First-principles data

* wurtzite AlN with B on 4.17% of the cation sites and La on 4.17% of the cation sites, stress-free, one quasi-random Al44B2La2N48 cell, uniform polarization reversal through the layered hexagonal structure: r²SCAN (remark: the same calculation in r2SCAN+rVV10 missed its lab check; real films switch at far lower fields) E_c (intrinsic, max. path slope, forward) 35.8 MV/cm, ideal coercive field from the steepest point of the switching energy profile, backward 38.2 MV/cm
* Pca2₁ ZrO2 with 6.25% La on cation sites and 3.12% F on anion sites, 0 GPa, one Zr30La2O62F2 quasirandom supercell, spatially uniform +P to −P switching, cross-plane oxygen motion through Pbcm: PBEsol (remark: the same calculation in r2SCAN+rVV10 missed its lab check; real films switch at far lower fields) E_c (intrinsic, max. path slope, forward) 14.7 MV/cm, ideal coercive field from the steepest point of the switching energy profile, backward 14.0 MV/cm
* wurtzite Al0.75Sc0.25N:Si with 6.25% cation-site substitution and 2.08% of cation sites vacant for charge compensation, (0001) film with ε_xx = ε_yy = 0% in the film plane, one Al32Sc12Si3N48 SQS supercell, all dipoles reversed together via the layered hexagonal structure: LDA (remark: the same calculation in r2SCAN+rVV10 missed its lab check; real films switch at far lower fields) E_c (intrinsic, max. path slope, forward) 24.0 MV/cm, ideal coercive field from the steepest point of the switching energy profile, backward 24.6 MV/cm
* Sc/V co-substituted Pca2₁ ZrO2 (Sc on 9.38% of cation sites, V on 9.38% of cation sites), 0 GPa, one Zr26Sc3V3O64 quasirandom supercell, spatially uniform +P to −P switching, cross-plane oxygen motion through Pbcm: r²SCAN (remark: the same calculation in r2SCAN+rVV10 missed its lab check; real films switch at far lower fields) E_c (intrinsic, max. path slope, forward) 14.4 MV/cm, ideal coercive field from the steepest point of the switching energy profile, backward 10.9 MV/cm
* (Mg, Hf)-codoped w-GaN with Mg on 8.33% and Hf on 8.33% of cation sites, (0001) film with ε_xx = ε_yy = -2% in the film plane, one Ga40Mg4Hf4N48 SQS supercell, all dipoles reversed together via the layered hexagonal structure: PBEsol (remark: the same calculation in r2SCAN+rVV10 missed its lab check; real films switch at far lower fields) E_c (intrinsic, max. path slope, forward) 41.3 MV/cm, ideal coercive field from the steepest point of the switching energy profile, backward 40.7 MV/cm
* polar o-Hf0.5Zr0.5O2 with 6.25% of the cations replaced by Mg and 3.12% of the O sites left vacant as compensation, Hf15Zr15Mg2O62 SQS (one configuration), (001) film strained biaxially by +2%, collective polarization reversal with role reversal of polar and spacer layers: r2SCAN+rVV10 (remark: this method missed its lab check; real films switch at far lower fields) E_c (intrinsic, max. path slope, forward) 23.7 MV/cm, ideal coercive field from the steepest point of the switching energy profile, backward 19.9 MV/cm
* polar orthorhombic (Pca21) Hf0.25Zr0.75O2 with Mg on 6.25% of the cation sites and compensating vacancies on 3.12% of the O sites, stress-free, one quasi-random Zr23Hf7Mg2O62 cell, uniform polarization reversal with oxygen crossing the cation planes, through Pbcm: r2SCAN+rVV10 (remark: this method missed its lab check; real films switch at far lower fields) E_c (intrinsic, max. path slope, forward) 18.8 MV/cm, ideal coercive field from the steepest point of the switching energy profile, backward 13.2 MV/cm
* polar orthorhombic (Pca21) ZrO2 with N on 3.12% of the anion sites and compensating vacancies on 1.56% of the O sites, Zr32O61N2 supercell of a (111) film at +2% biaxial strain, uniform switching path where polar and spacer layers trade places in function: PBEsol (remark: the same calculation in r2SCAN+rVV10 missed its lab check; real films switch at far lower fields) E_c (intrinsic, max. path slope, forward) 6.8 MV/cm, ideal coercive field from the steepest point of the switching energy profile, backward 3.7 MV/cm
* wurtzite AlN with Mg on 12.5% of the cation sites and compensating vacancies on 4.17% of the N sites, stress-free, one quasi-random Al42Mg6N46 cell, uniform polarization reversal through the layered hexagonal structure: r²SCAN (remark: the same calculation in r2SCAN+rVV10 missed its lab check; real films switch at far lower fields) E_c (intrinsic, max. path slope, forward) 23.8 MV/cm, ideal coercive field from the steepest point of the switching energy profile, backward 23.7 MV/cm
* wurtzite AlN with Mg on 8.33% of the cation sites and Hf on 8.33% of the cation sites, (0001) film at +3% biaxial strain, one quasi-random Al40Mg4Hf4N48 cell, uniform polarization reversal through the layered hexagonal structure: LDA (remark: the same calculation in r2SCAN+rVV10 missed its lab check; real films switch at far lower fields) E_c (intrinsic, max. path slope, forward) 12.9 MV/cm, ideal coercive field from the steepest point of the switching energy profile, backward 12.8 MV/cm
* polar orthorhombic (Pca21) Hf0.5Zr0.5O2, (011) film at +1% biaxial strain, one quasi-random Hf16Zr16O64 cell, uniform polarization reversal with oxygen crossing the cation planes, through Pbcm: r²SCAN (remark: the same calculation in r2SCAN+rVV10 missed its lab check; real films switch at far lower fields) E_c (intrinsic, max. path slope, forward) 16.1 MV/cm, ideal coercive field from the steepest point of the switching energy profile, backward 16.3 MV/cm
* wurtzite Zn0.67Mg0.33O:Ce with 2.08% cation-site substitution and 2.08% of cation sites vacant for charge compensation, 0 GPa, one Zn30Mg16CeO48 quasirandom supercell, spatially uniform +P to −P switching through P6_3/mmc: r2SCAN+rVV10 (remark: this method missed its lab check; probably an upper bound; real films switch at far lower fields) E_c (intrinsic, max. path slope, forward) 12.0 MV/cm, ideal coercive field from the steepest point of the switching energy profile, backward 10.7 MV/cm
* (Zn, Hf)-codoped w-AlN with Zn on 16.7% and Hf on 16.7% of cation sites, (0001) film with ε_xx = ε_yy = +1% in the film plane, one Al32Zn8Hf8N48 SQS supercell, all dipoles reversed together via the layered hexagonal structure: r2SCAN+rVV10 (remark: this method missed its lab check; real films switch at far lower fields) E_c (intrinsic, max. path slope, forward) 23.6 MV/cm, ideal coercive field from the steepest point of the switching energy profile, backward 23.3 MV/cm
* polar o-Hf0.5Zr0.5O2 with 3.12% of the cations replaced by Sr and 1.56% of the O sites left vacant as compensation, uniform switching through the tetragonal structure, (111) film, ε_biax = -3%, one quasirandom Zr16Hf15SrO63 cell: r2SCAN+rVV10 (remark: this method missed its lab check; the tetragonal structure is distorted; real films switch at far lower fields) E_c (intrinsic, max. path slope, forward) 16.5 MV/cm, ideal coercive field from the steepest point of the switching energy profile, backward 9.3 MV/cm
* polar orthorhombic (Pca21) Hf0.5Zr0.5O2 with N on 3.12% of the anion sites and compensating vacancies on 1.56% of the O sites, uniform switching through the tetragonal structure, (111) film, ε_biax = -2%, one quasirandom Hf16Zr16O61N2 cell: r2SCAN+rVV10 (remark: this method missed its lab check; the tetragonal structure is distorted; real films switch at far lower fields) E_c (intrinsic, max. path slope, forward) 9.8 MV/cm, ideal coercive field from the steepest point of the switching energy profile, backward 6.6 MV/cm
* polar orthorhombic (Pca21) HfO2 with N on 3.12% of the anion sites and compensating vacancies on 1.56% of the O sites, (001) film, 0% biaxial, Hf32O61N2 cell, uniform switching via Pbcm (O across cation planes): PBEsol (remark: the same calculation in r2SCAN+rVV10 missed its lab check; real films switch at far lower fields) E_c (intrinsic, max. path slope, forward) 20.2 MV/cm, ideal coercive field from the steepest point of the switching energy profile, backward 19.4 MV/cm
* (Zn, Si)-codoped w-Al0.75Sc0.25N with Zn on 4.17% and Si on 4.17% of cation sites, 0 GPa, one Al32Sc12Si2Zn2N48 quasirandom supercell, spatially uniform +P to −P switching through P6_3/mmc: PBEsol (remark: the same calculation in r2SCAN+rVV10 missed its lab check; real films switch at far lower fields) E_c (intrinsic, max. path slope, forward) 14.0 MV/cm, ideal coercive field from the steepest point of the switching energy profile, backward 14.0 MV/cm
* FE-phase ZrO2 (Pca21) with [Al] = 6.25% of cation sites, compensating [V_O] = 1.56% of O sites and the dopants filling consecutive cation c-planes one by one, uniform P → −P switching, polar ↔ spacer layer conversion, unstressed Zr30Al2O63 cell: LDA (remark: the same calculation in r2SCAN+rVV10 missed its lab check; real films switch at far lower fields) E_c (intrinsic, max. path slope, forward) 7.2 MV/cm, ideal coercive field from the steepest point of the switching energy profile, backward 5.6 MV/cm
* Ba/Ta co-substituted Pca2₁ Hf0.5Zr0.5O2 (Ba on 6.25% of cation sites, Ta on 12.5% of cation sites), fully relaxed, one Hf13Zr13Ta4Ba2O64 SQS, uniform switching through the tetragonal P4_2/nmc structure: r²SCAN (remark: the same calculation in r2SCAN+rVV10 missed its lab check; real films switch at far lower fields) E_c (intrinsic, max. path slope, forward) 10.2 MV/cm, ideal coercive field from the steepest point of the switching energy profile, backward 14.0 MV/cm
* polar o-ZrO2 with 6.25% of the cations replaced by La and 1.56% of the O sites left vacant as compensation, (001)-oriented film at -1% epitaxial strain, biaxial, one Zr30La2O63 special quasirandom structure, uniform switching through the Pbcm phase, oxygen ions passing through the cation planes: LDA (remark: the same calculation in r2SCAN+rVV10 missed its lab check; real films switch at far lower fields) E_c (intrinsic, max. path slope, forward) 15.9 MV/cm, ideal coercive field from the steepest point of the switching energy profile, backward 14.9 MV/cm
* polar orthorhombic (Pca21) HfO2 with Er on 6.25% of the cation sites and compensating vacancies on 1.56% of the O sites, (111) film at -2% biaxial strain, one quasi-random Hf30Er2O63 cell, uniform polarization reversal with oxygen crossing the cation planes, through Pbcm: LDA (remark: the same calculation in r2SCAN+rVV10 missed its lab check; real films switch at far lower fields) E_c (intrinsic, max. path slope, forward) 17.9 MV/cm, ideal coercive field from the steepest point of the switching energy profile, backward 17.1 MV/cm
* wurtzite AlN with Y on 33.3% of the cation sites, (0001) film at +1% biaxial strain, one quasi-random Al32Y16N48 cell, uniform polarization reversal through the layered hexagonal structure: PBEsol (remark: the same calculation in r2SCAN+rVV10 missed its lab check; real films switch at far lower fields) E_c (intrinsic, max. path slope, forward) 23.1 MV/cm, ideal coercive field from the steepest point of the switching energy profile, backward 23.3 MV/cm
* polar orthorhombic (Pca21) ZrO2 with Al on 3.12% of the cation sites and Cl on 1.56% of the anion sites, stress-free, one quasi-random Zr31AlO63Cl cell, uniform polarization reversal with the polar and spacer layers swapping roles: r2SCAN+rVV10 (remark: this method missed its lab check; real films switch at far lower fields) E_c (intrinsic, max. path slope, forward) 9.4 MV/cm, ideal coercive field from the steepest point of the switching energy profile, backward 5.0 MV/cm
* Al/Ta co-substituted Pca2₁ Hf0.5Zr0.5O2 (Al on 6.25% of cation sites, Ta on 6.25% of cation sites), Hf14Zr14Al2Ta2O64 SQS (one configuration), (001) film strained biaxially by 0%, collective polarization reversal with role reversal of polar and spacer layers: r²SCAN (remark: the same calculation in r2SCAN+rVV10 missed its lab check; real films switch at far lower fields) E_c (intrinsic, max. path slope, forward) 19.8 MV/cm, ideal coercive field from the steepest point of the switching energy profile, backward 14.7 MV/cm